## (510) Ni3Sn4 surface (C2/m, #12), ISPIN = 1
r2SCAN results
surface energy: 1.05 J m⁻²

## Cu5V2O10 (P-1, #2)
r2SCAN+U results
maximum magnetic moment on an individual atom: 0.68 μB
spontaneous magnetization: 0.00 T
magnetic energy difference ΔE = E_other − E_FM (lowest-energy other order): -20 meV per magnetic atom

## (10-11) NbMo4 surface (R-3m, #166)
r2SCAN results
surface energy: 3.31 J m⁻²

## ZnAuGaS3 (Cm, #8)
G0W0@r2SCAN (with r2SCAN's spin-orbit coupling added) results
computed min. direct gap (G0W0, incl. SOC): 1.48 eV
lowest direct bandgap relative to the fundamental bandgap (one-shot GW with spin-orbit interaction): 0.01 eV